First-principles data

ordered In0.5Ga0.5Se in R3m, Al replacing Ga (AlGa) (site 1 of 2), 1 out of 8
functional: r²SCAN+D3(BJ)
lattice constant a: 3.885 Å
lattice constant c: 49.49 Å
mean distance from the doped site to its 4 nearest neighbours: 2.461 Å
change in volume per atom: 0.041 %

Sn4Ir4In2Ba in I-42m
functional: r2SCAN
lattice constant a: 7.131 Å
lattice constant c: 9.622 Å

Ir4Zn3Si in I4/mmm
functional: r2SCAN
lattice constant a: 4.206 Å
lattice constant c: 12.00 Å

potassium hexafluorozirconate in C2/c, Cl replacing F (ClF) (5-fold site), 1 out of 24
functional: HSE06
lattice constant a: 6.677 Å
lattice constant b: 11.74 Å
lattice constant c: 7.052 Å
mean distance from the doped site to its nearest neighbour: 2.602 Å
change in volume per atom: 3.754 %